crystal & space group & case & functional & remark & highest zone-center phonon [cm⁻¹] \\
\hline
cubic titanium(IV) carbide & - & +2% (111) biaxial strain & GGA-PBE & without LO-TO splitting & 493 \\
Hf4Sn3 & P6/mmm & - & PET-OMat-S (machine-learned potential) & without LO-TO splitting & 238 \\
antifluorite dirubidium sulfide & - & -1% (001) biaxial strain & r²SCAN & without LO-TO splitting & 152 \\
RuAsSb & Pmn2_1 & - & GGA-PBEsol & without LO-TO splitting & 288 \\